{"formula": "a-Si₃N₄ with 4.3 NH₂/nm² and 4.3 NH/nm²", "case": "reaction RuO4 → RuO4* (in which the surface's Si-N bond parts) at a full inhibitor layer of pivalic acid (bound by tBuCOOH + NH2* → C5H9O2* + NH3; 3.4 per nm²), less one molecule per cell,, 1.16 nm² supercell, gas pressure 10 Pa", "xc": "transition-state theory on r²SCAN+rVV10", "remark": "not checked against measurements; from a constrained structure, not a true saddle; its edge-sharing tetrahedra may be unusually reactive; one patch of a glass that a learned potential made; the slab has a lower form; with estimated vibrations", "log10 of the pre-exponential factor for the reaction from the adsorbed state in s⁻¹ at 250 °C": 12.3, "base-10 logarithm of the unimolecular rate constant from the adsorbed state in s⁻¹ at 250 °C": -51.1}
{"formula": "bare Ru(0001) slab", "case": "reaction [C5H14NSi]* + Hf(NEtMe)4 → NEtMe* + [C5H14NSi]Hf(NEtMe)3* (Hf(NEtMe)4 = tetrakis(ethylmethylamido)hafnium) at a full inhibitor layer of (dimethylamino)trimethylsilane (bound by SiMe3(NMe2) → SiC5H14N* + ½ H2; 1.9 per nm²), 1.57 nm² supercell, gas pressure 10 Pa", "xc": "transition-state theory on r²SCAN+rVV10", "remark": "not checked against measurements; from a constrained structure, not a true saddle; with estimated vibrations", "log10 of the pre-exponential factor for the reaction from the adsorbed state in s⁻¹ at 250 °C": 9.7, "base-10 logarithm of the unimolecular rate constant from the adsorbed state in s⁻¹ at 250 °C": -15.3}
{"formula": "amorphous SiO₂ surface with an OH density of 4.1 nm⁻²", "case": "reaction [C2H3O2]* + CoCp2 → C5H5* + [C2H3O2]Co(C5H5) (CoCp2 = bis(cyclopentadienyl)cobalt) at a full inhibitor layer of acetic acid (bound by AcOH + OH* → C2H3O2* + H2O; 3.4 per nm²), less one molecule per cell,, 1.45 nm² supercell, gas pressure 10 Pa", "xc": "transition-state theory on r²SCAN+rVV10", "remark": "not checked against measurements; a higher saddle may lie on the way; from a constrained structure, not a true saddle; one patch of a glass that a learned potential made; the slab has a lower form; with estimated vibrations", "log10 of the pre-exponential factor for the reaction from the adsorbed state in s⁻¹ at 250 °C": 11.2, "base-10 logarithm of the unimolecular rate constant from the adsorbed state in s⁻¹ at 250 °C": -9.1}
{"formula": "amorphous Al₂O₃ surface with an OH density of 7.2 nm⁻²", "case": "reaction Mo(CO)6 → Mo(CO)5* + CO at a full inhibitor layer of butanoic acid (bound by nPrCOOH + OH* → C4H7O2* + H2O; 4.5 per nm²), less one molecule per cell,, 1.11 nm² supercell, gas pressure 10 Pa", "xc": "transition-state theory on r²SCAN+rVV10", "remark": "not checked against measurements; an unconfirmed saddle; one patch of a glass that a learned potential made; the reference layer relaxed to a lower form; the slab has a lower form; with estimated vibrations", "log10 of the pre-exponential factor for the reaction from the adsorbed state in s⁻¹ at 250 °C": 11.4, "base-10 logarithm of the unimolecular rate constant from the adsorbed state in s⁻¹ at 250 °C": -7.4}
{"formula": "bare W(110) slab", "case": "reaction Hf(NEtMe)4 → Hf(NEtMe)3* + NEtMe* (Hf(NEtMe)4 = tetrakis(ethylmethylamido)hafnium) at a full inhibitor layer of acetic acid (bound by AcOH → C2H3O2* + ½ H2; 7.4 per nm²), 1.48 nm² supercell, gas pressure 10 Pa", "xc": "transition-state theory on r²SCAN+rVV10", "remark": "not checked against measurements; a surface atom is drawn up, over an unknown barrier; from a constrained structure, not a true saddle; the inhibitors move aside, over an unknown barrier; with estimated vibrations", "log10 of the pre-exponential factor for the reaction from the adsorbed state in s⁻¹ at 250 °C": 9.6, "base-10 logarithm of the unimolecular rate constant from the adsorbed state in s⁻¹ at 250 °C": -60.3}
{"formula": "bare TiN(100)", "case": "reaction MoF6 → MoF6* (between the inhibitors) at a full inhibitor layer of butylphosphonic acid (bound by BuPO3H2 → PC4H10O3* + ½ H2; 5.6 per nm²), less one molecule per cell,, 1.78 nm² cell, gas at 10 Pa", "xc": "transition-state theory on r²SCAN+rVV10", "remark": "not checked against measurements; from a constrained structure, not a true saddle; the adsorbed precursor is ionized, so this holds only at about one per cell; the top may be a constrained point on the way into the layer; with estimated vibrations", "log10 of the pre-exponential factor for the reaction from the adsorbed state in s⁻¹ at 400 °C": 12.2, "base-10 logarithm of the unimolecular rate constant from the adsorbed state in s⁻¹ at 400 °C": 10.7}
{"formula": "bare Mo(110) slab", "case": "reaction SiH3(NiPr2) → C6H16NSi* + H* (by C-H scission; SiH3(NiPr2) = (diisopropylamino)silane), 1.12 nm² supercell, gas pressure 10 Pa", "xc": "transition-state theory on r²SCAN+rVV10", "remark": "this method missed its lab check on sticking probabilities; with estimated vibrations", "log10 of the pre-exponential factor for the reaction from the adsorbed state in s⁻¹ at 250 °C": 12.9, "base-10 logarithm of the unimolecular rate constant from the adsorbed state in s⁻¹ at 250 °C": 6.3}
{"formula": "amorphous HfO₂ surface with an OH density of 6.7 nm⁻²", "case": "reaction MoCl5 → MoCl4* + Cl* at a full inhibitor layer of (dimethylamino)trimethylsilane (bound by SiMe3(NMe2) + H* → SiC3H9* + C2H7N; 2.5 per nm²), 1.19 nm² supercell, gas pressure 10 Pa", "xc": "transition-state theory on r²SCAN+rVV10", "remark": "not checked against measurements; one patch of a glass that a learned potential made; with estimated vibrations", "log10 of the pre-exponential factor for the reaction from the adsorbed state in s⁻¹ at 400 °C": 10.7, "base-10 logarithm of the unimolecular rate constant from the adsorbed state in s⁻¹ at 400 °C": 2.9}
{"formula": "amorphous TiO2 with 4.1 OH per nm²", "case": "reaction O-H* + HfCp(OMe)3 → O-Hf(OMe)3* + CpH (HfCp(OMe)3 = (cyclopentadienyl)trimethoxohafnium), 1.46 nm² cell, gas at 10 Pa", "xc": "transition-state theory on r²SCAN+rVV10", "remark": "this method missed its lab check on sticking probabilities; a higher saddle may lie on the way; one patch of a glass that a learned potential made; with estimated vibrations", "log10 of the pre-exponential factor for the reaction from the adsorbed state in s⁻¹ at 250 °C": 12.9, "base-10 logarithm of the unimolecular rate constant from the adsorbed state in s⁻¹ at 250 °C": 3.2}
{"formula": "Si(100)-2×1:H, with a single H on every dimer atom", "case": "reaction Si-H* + Hf(NMe2)4 → Si-NMe2* + HfH(NMe2)3 (Hf(NMe2)4 = tetrakis(dimethylamido)hafnium) at a full inhibitor layer of butylphosphonic acid (bound by BuPO3H2 + H* → PC4H10O3* + H2; 5.1 per nm²), less one molecule per cell,, 1.18 nm² supercell, gas pressure 10 Pa", "xc": "transition-state theory on r²SCAN+rVV10", "remark": "not checked against measurements; a structure isn't fully relaxed; a surface atom is drawn up, over an unknown barrier; from a constrained structure, not a true saddle; other bonds change too; with estimated vibrations", "log10 of the pre-exponential factor for the reaction from the adsorbed state in s⁻¹ at 250 °C": 9.2, "base-10 logarithm of the unimolecular rate constant from the adsorbed state in s⁻¹ at 250 °C": -34.0}
{"formula": "bare Cu(111) slab", "case": "reaction HfCp2Me2 → Hf(C5H5)Me2* + C5H5* (HfCp2Me2 = bis(cyclopentadienyl)dimethylhafnium), 0.88 nm² supercell, gas pressure 10 Pa", "xc": "transition-state theory on r²SCAN+rVV10", "remark": "this method missed its lab check on sticking probabilities; crowded by its periodic images; with estimated vibrations", "log10 of the pre-exponential factor for the reaction from the adsorbed state in s⁻¹ at 250 °C": 11.5, "base-10 logarithm of the unimolecular rate constant from the adsorbed state in s⁻¹ at 250 °C": 0.4}